Computed values

Calculations on a Zn atom (bonded to 4 O; 3.48 Å from the defect) at an O vacancy (charge 0; the missing O was bonded to 1 In and 2 Zn; nearest metals Zn at 1.4 Å, Zn at 1.7 Å, In at 1.9 Å, Zn at 3.4 Å and Zn at 3.5 Å) in amorphous In-Zn oxide (In:Zn = 1:1) with r²SCAN (remark: not checked against measurements; a learned potential made the glass; with the core hole its sign may differ) yield a Zn 1s binding energy shift in the initial-state approximation, relative to the Zn mean in the pristine film of -0.32 eV and an initial-state contribution to the Zn 1s binding energy shift, referenced to the same atom with no defect present of 0.02 eV.
Calculations on H₃PO₄-induced scission of the Si–O linkage of Si(OH)₂F-OH in the aqueous phase (associative pathway, 3 additional explicit waters, etchant concentration 1 mol/L) with ωB97M-V/SMD//B3LYP-D4 (remark: this method missed its lab check) yield a ΔG of the first intermediate (adduct) vs. separated reactants at 25 °C of 24.6 kJ mol⁻¹.
With transition-state theory on HSE06-D3(BJ)//r²SCAN+rVV10, we obtain for the reaction O-H* + AlCl3 → O-AlCl2* + HCl (first ligand exchange) on chlorinated α-Al₂O₃(0001) (5.1 nm⁻² terminal Cl, 5.1 nm⁻² bridging OH) (1.37 nm² supercell) (remark: r2SCAN+rVV10 missed its lab check on barriers; a higher saddle may lie on the way) a log10 of the gas-surface reaction rate per available site (s⁻¹) at a reactant partial pressure of 1 Torr and 100 °C of -11.6, a log10 of the gas-surface reaction rate per available site (s⁻¹) at a reactant partial pressure of 1 Torr and 200 °C of -9.3, a log10 of the gas-surface reaction rate per available site (s⁻¹) at a reactant partial pressure of 1 Torr and 300 °C of -7.7, a log10 of the gas-surface reaction rate per available site (s⁻¹) at a reactant partial pressure of 1 Torr and 400 °C of -6.6, a decadic logarithm of the unimolecular rate constant (s⁻¹) for reaction of the adsorbed complex at 100 °C of -10.4 and a decadic logarithm of the unimolecular rate constant (s⁻¹) for reaction of the adsorbed complex at 200 °C of -5.8.
Calculations on the reaction F* + H* → HF(g) (recombinative desorption) at the two atoms of one dimer (Si-F and Ge-H) on otherwise Cl-terminated Si(001)-(2×1) (2.36 nm² supercell) with HSE06-D3(BJ)//r²SCAN+rVV10 (remark: its k-points omit Γ, so the gap may be too wide) yield a calculated initial band gap E_g of the thin slab with its surface states of 2.29 eV, a slab HOMO energy vs. vacuum before reaction of -6.65 eV, an energy of the slab's lowest unoccupied state relative to the vacuum level before reaction of -4.36 eV, a calculated transition-state bandgap of the thin slab with surface states included of 2.17 eV, a calculated HOMO–LUMO gap of the thin slab after reaction (including surface states, any gaseous by-product removed) of 1.63 eV and a position of the slab's highest filled level on the vacuum scale following the reaction and release of any volatile product of -6.45 eV.
Calculations on the band of the Ge-H stretch of GeH bonded to three Si (one mode per cell) at the reacting site after the step H2O(g) → OH* + H* (at the two atoms of one dimer (bare Si and bare Ge)) on otherwise H-terminated Si(001)-2×1 (cell area 2.4 nm²) with PBEsol (remark: not checked against measurements; the product may have lower forms; rough, from few k-points) yield an I_IR per cell (in-plane, x + y) of 39 km/mol.
With ωB97M-V//ωB97X-D3(BJ), we obtain for gaseous WCl5(OtBu) (name: (tert-butoxo)pentachlorotungsten) an energy change of the anion on relaxation from the neutral geometry of -0.25 eV.
Calculations on a manganese-for-indium substitution (Mn_{In}) in Al₇InN₈ (Cm, no. 8) (ordered alloy) with DD-RSH-CAM (remark: this charge state isn't settled) yield a nearest-neighbour Mn–N distance, charge state +4 of 1.86 Å, a displacement of Mn from the lattice site in charge state +4 of 0.03 Å, a nearest-neighbour Mn–N distance, charge state +2 of 1.87 Å, a displacement of Mn from the lattice site in charge state +2 of 0.02 Å, a nearest-neighbour Mn–N distance, charge state +1 of 1.90 Å and a displacement of Mn from the lattice site in charge state +1 of 0.04 Å.
With ωB97M-V//r²SCAN+rVV10, we obtain for the reaction Zr(CH3COO)3* + F* + CH3COOH(g) → Zr(CH3COO)4* + HF(g) at the added Zr atom (originally bonded to 6 F) on β-ZrF₄(100) plus one ZrF₄ formula unit (1.54 nm² surface cell) (remark: not checked against measurements; a state may be metastable; crowded by its periodic images) a ΔE_uptake of the ligand of 0.05 eV.
With r²SCAN+rVV10, we obtain for the reaction O-Hf(OtBu)3* + H2O → O-Hf(OH)(OtBu)2* + tBuOH (co-reactant's ligand exchange; following O-H* + Hf(OtBu)4 → O-Hf(OtBu)3* + tBuOH; the grafted Hf is bonded to two O of the surface) on hydroxylated monoclinic HfO₂(1̄11) with 2.3×10¹⁴ cm⁻² terminal and 2.3×10¹⁴ cm⁻² bridging OH groups (1.31 nm² surface cell) a zero-point vibrational energy (ZPVE) correction to the adsorption energy of the reactant before it reacts of 0.12 eV and a zero-point vibrational energy (ZPVE) correction to the reaction energy between separated reactants and separated products of 0.11 eV.
Calculations on arsenic on the gallium site near the interface of Al₂O₃ on cation-terminated In₀.₅Ga₀.₅As(001) (in In₀.₅Ga₀.₅As, 9.3 Å from the lower cation-terminated In₀.₅Ga₀.₅As(001)/Al₂O₃ interface (no. 2)) with HSE06 (remark: one site in one model; shallow levels aren't counted) yield a most stable defect charge state with the Fermi energy at the valence-band maximum of In₀.₅Ga₀.₅As of 2 e and a stable defect charge state at E_F = E_C of In₀.₅Ga₀.₅As of 0.00 e.
Calculations on CH₃OH* → CH₃O* + H* on Mo(321) precovered with 3.6 N(CH₃)₂/nm² (surface cell area 1.11 nm²) with RPBE//rev-vdW-DF2 yield a transition-state energy relative to the separately adsorbed products of 1.97 eV and a ΔE_TS relative to the clean surface (gas-phase reference for both) of 1.01 eV.
With RPBE + harmonic transition-state theory on rescaled rev-vdW-DF2 geometries and vibrations, we obtain for inward transport of boron atoms at the (110)-oriented tungsten surface (1.8 × 10¹⁴ B atoms/cm², from the preferred adsorption site to the preferred site up to 2.15 Å below the surface) (remark: not checked against measurements; a lower route may have been missed) a log₁₀[k(200 °C)/s⁻¹] of -14.5, a log₁₀[k(300 °C)/s⁻¹] of -9.7 and a log₁₀[k(400 °C)/s⁻¹] of -6.4.
Calculations on a single Al adatom on the Ag(100) surface with r²SCAN+rVV10 yield a d_min(adatom–Ag) at the saddle point of the lowest-energy hopping path of 2.50 Å, a Δz from the clean surface's topmost atom, at the saddle point of the hop with the lowest activation energy of 1.95 Å, a q_Bader at the saddle point of the easiest hop of 0.73 e and a magnitude of the Hirshfeld atomic spin population N↑ − N↓ of the adatom at the easiest hop's saddle point of 0.00 μB.
Calculations on a free-standing (100) slab of nonpolar orthorhombic (Pbcn) ZrO₂ with 6 cation layers (1 O removed from each face of the 29 Å² slab cell with 2 F added for each one, indexed using cell edges of 5.0, 5.6 and 5.2 Å) with r²SCAN+rVV10 (remark: not checked against measurements; the Pbcn crystal isn't quite a minimum) yield a ⟨d_bond⟩ in cation layer 1 from the surface (both faces averaged) of 2.073 Å, a ⟨d_bond⟩ in cation layer 2 from the surface (both faces averaged) of 2.126 Å and a ⟨d_bond⟩ in cation layer 3 from the surface (both faces averaged) of 2.118 Å.
Calculations on the nitrogen-nitrogen pair (N_{O}–N_{O}) in alpha-quartz germanium dioxide (P3₁21, no. 152) (charge 0, atom: N with 1 N at 1.50 Å and 2 Ge at 1.85 to 1.86 Å, part of the defect) with r²SCAN yield a net Bader charge on N in the ground state of -1.05 e.
With PBEsol ΔSCF on HSE06 geometries, we obtain for a Si atom (bonded to 2 O at 1.65 to 1.66 Å, 1 C at 1.89 Å and 1 Si at 2.33 Å; 1.6 Å from the defect's centre; 0.7 Å into the amorphous SiO2 from the interface) at an O vacancy (charge 0; 2.0 Å into the amorphous SiO2 from the interface) in a stack of SiO2 on 4H-SiC(11-20) (remark: atoms' shifts narrowly missed their lab check; one small model of the interface; the frozen core made Si's shifts 12% too large in test molecules; includes this model's interface dipole) a Si 2p XPS chemical shift from the mean binding energy in the defect-free 4H-SiC interior of 0.76 eV, an initial-state contribution to the Si 2p core-level shift relative to the mean line position inside defect-free 4H-SiC of 0.34 eV and a final-state contribution to the Si 2p core-level shift relative to the mean line inside defect-free 4H-SiC of 0.42 eV.